Calculated properties

InGaZnO4 in the amorphous phase, O vacancy (charge +1; the missing O was bonded to 1 In, 1 Ga and 2 Zn; nearest metals Ga at 1.8 Å, Zn at 2.1 Å, Zn at 2.1 Å, In at 2.7 Å and In at 3.2 Å) / r²SCAN (remark: not checked against measurements; a learned potential made the glass; this form is never the stable one in HSE06) / RMS field spread σB of the whole In, Ga and H EPR hyperfine pattern about its center of gravity: 49.7 mT / standard deviation of the complete electron paramagnetic resonance line shape from hyperfine coupling to all indium, gallium and hydrogen nuclei but the single largest contributor: 10.2 mT / fractional spin participation ratio in a supercell of approximately 170 atoms: 0.054